We ran ωB97X-D3(BJ) on the product complex of the gas-phase ligand exchange Hf(N(CH3)2)4 + Al(CH3)2Cl → Hf(N(CH3)2)3Cl + Al(N(CH3)2)(CH3)2 (spin multiplicity 1) and found that its length of the Hf–N bond that is cleaved in the reaction is 2.31 angstrom, its Hf-N Mayer bond order (bond broken by the reaction) is 0.54, its length of the Al–Cl bond that is cleaved in the reaction is 4.86 angstrom, its Al-Cl Mayer bond order (bond broken by the reaction) is 0.00, its Hf-Cl bond distance (bond that forms during the reaction) is 2.45 angstrom and its Mayer bond order for the hafnium–chlorine bond established in the course of the reaction is 0.99.